First-principles data

Formula; System; Theory; Remark; Mean cation Bader charge q_Bader in cation plane 1 [e]; Mean cation Bader charge q_Bader in cation plane 2 [e]; Mean cation Bader charge q_Bader in cation plane 3 [e]; Mean cation Bader charge q_Bader in cation plane 4 [e]; Mean cation Bader charge q_Bader in cation plane 5 [e]; Mean cation Bader charge q_Bader in cation plane 6 [e]
a shorted capacitor of tetragonal (P4mm) KNbO3 (001) between V(001) electrodes; 16 cation planes thick, ending in NbO2 below and KO above, bcc V strained to fit the film, abrupt single-domain model, polarized away from the top interface, reached by spontaneous reversal from the opposite polarity, planes counted from the interface that the polarization points away from; r2SCAN+rVV10; "not checked against measurements; the electrode is strained by up to 5.8%"; 0.78; 2.78; 0.83; 2.82; 0.83; 2.83